Within DD-PBE0 on HSE06 geometries, the Zr–Y complex (Zr_Hf–Y_Hf) in orthorhombic hafnium oxide [No. 29] (charge 0, spin 1/2, about C1 symmetry, nucleus: Y with 7 O at 2.15 to 2.43 Å, part of the defect, 4.67 Å from the atom with the most spin) (remark: the electron may be partly the host's own) is found to have a net spin on the atom (in its Voronoi cell) of 0.004 electrons. Within HSE06, the Sb–Au complex (Sb_Si–Au_Si) in diamond cubic silicon [No. 227] (charge -1, spin 1/2, about Cs symmetry, nucleus: Si with 3 Si at 2.32 to 2.37 Å and 1 Au at 2.37 Å, 2.37 Å from the atom with the most spin, mean of 2 alike) is found to have a net spin on the atom (in its Voronoi cell) of 0.186 electrons, a net s spin on the atom (in its PAW sphere) of 0.013 electrons, a net p spin on the atom (in its PAW sphere) of 0.068 electrons and a net d spin on the atom (in its PAW sphere) of 0.001 electrons. Vanadium (V, which isn't a vacancy) on Si's site next to a vacancy of C in 4H-SiC [P63mc] (4H polytype, charge +2, spin 1/2, on the hexagonal site of C and the quasi-cubic site of Si, about Cs symmetry, nucleus: Si with 4 C at 1.88 to 1.91 Å, 3.31 Å from the atom with the most spin) was studied in r²SCAN on HSE06 geometries, where its net spin on the atom (in its Voronoi cell) equals 0.010 electrons. Within r²SCAN on HSE06 geometries, Cl on O's site next to N on O's site in monoclinic ZrO2 [P21/c] (charge -1, spin 1/2, on the O site with 4 Zr at a mean 2.21 Å and the O site with 3 Zr at a mean 2.09 Å, about C1 symmetry, nucleus: O with 4 Zr at 2.15 to 2.28 Å, 3.75 Å from the atom with the most spin) is found to have a net spin on the atom (in its Voronoi cell) of 0.023 electrons. Within PBEsol on HSE06 geometries, the C–vacancy pair (v_Ge–C_Ge) in diamond-cubic germanium [No. 227] (at the measured lattice, charge -3, spin 1/2, about Cs symmetry, nucleus: Ge with 1 C at 1.99 Å and 3 Ge at 2.49 to 2.51 Å, 1.99 Å from the atom with the most spin, mean of 3 alike) is found to have a net spin on the atom (in its Voronoi cell) of 0.003 electrons.